{"compound": "NaBeP", "space_group": "P-6m2", "system": "(11-20) surface, 14.6 Å film", "method": "PBEsol", "surface energy [J/m²]": 1.02}
{"compound": "(10-11) trigonal MgBe2N2 surface", "space_group": "P-3m1", "system": "film 9.1 angstroms in thickness", "method": "HSE06", "surface energy [J/m²]": 1.17}
{"compound": "(11-20) hexagonal Hf3O surface", "space_group": "P6_322", "system": "film 5.5 angstroms in thickness", "method": "r2SCAN+D3(BJ)", "remark": "doubtful: it includes the strain energy of another functional's geometry", "surface energy [J/m²]": 2.71}
{"compound": "(0 1 0) monoclinic TiGeN2O surface", "space_group": "Cc", "system": "film 12.0 angstroms in thickness", "method": "AM05", "remark": "doubtful: it includes the strain energy of another functional's geometry", "surface energy [J/m²]": 1.36}
{"compound": "(0 0 1) monoclinic barium molybdate surface", "space_group": "P2_1/m", "system": "film 7.5 angstroms in thickness", "method": "PET-MAD-S 1.6 (machine-learned potential)", "surface energy [J/m²]": 0.34}
{"compound": "(0 1 0) orthorhombic Pd2In surface", "space_group": "Pnma", "system": "film 6.3 angstroms in thickness", "method": "PET-MAD-S 1.6 (machine-learned potential)", "surface energy [J/m²]": 1.36}
{"compound": "(1 0 0) tetragonal CsK2OsO4 surface", "space_group": "I-4m2", "system": "film 12.8 angstroms in thickness", "method": "PBEsol", "surface energy [J/m²]": 0.37}
{"compound": "Ta4NbC4", "space_group": "I4/m", "system": "(001) surface, 6.7 Å film", "method": "HISS+SOC", "remark": "doubtful: it includes the strain energy of another functional's geometry", "surface energy [J/m²]": 2.02}
{"compound": "(0001) rhombohedral Au2Cu3 surface", "space_group": "R-3m", "system": "film 10.7 angstroms in thickness", "method": "HSE12", "remark": "doubtful: it includes the strain energy of another functional's geometry", "surface energy [J/m²]": 1.23, "experiment": "Cu0.6Au0.4 (alloy): mean surface energy = 0.93 J/m² (1123 K)"}
{"compound": "(11-20) trigonal GaB3N3P surface", "space_group": "P3m1", "system": "film 4.3 angstroms in thickness", "method": "optPBE-vdW", "remark": "doubtful: it includes the strain energy of another functional's geometry", "surface energy [J/m²]": 0.74}
{"compound": "(10-10) hexagonal Y3Pt2AuZn3 surface", "space_group": "P-62m", "system": "film 6.3 angstroms in thickness", "method": "PBEsol", "surface energy [J/m²]": 1.58}
{"compound": "(1 1 0) tetragonal MgY5Sc4 surface", "space_group": "P4/mmm", "system": "film 7.3 angstroms in thickness", "method": "WC", "remark": "doubtful: it includes the strain energy of another functional's geometry", "surface energy [J/m²]": 1.23}